| Formula | Symmetry | System | Theory | Isotropic ¹⁷O hyperfine coupling a [MHz] | Axial ¹⁷O hyperfine coupling b (A∥ = a + 2b) [MHz] | Quadrupole coupling eQVzz/h of ¹⁷O [MHz] | Net spin on the atom (in its Voronoi cell) [electrons] |
|---|---|---|---|---|---|---|---|
| monoclinic hafnium oxide | P21/c, no. 14 | W_Hf–Mg_Hf, charge -2, spin 1, about C1 symmetry, nucleus: O with 2 Hf at 2.04 to 2.09 Å and 1 W at 2.06 Å, 2.06 Å from the atom with the most spin | DD-PBE0 on HSE06 geometries | 2.27 | -2.79 | -2.82 | 0.083 |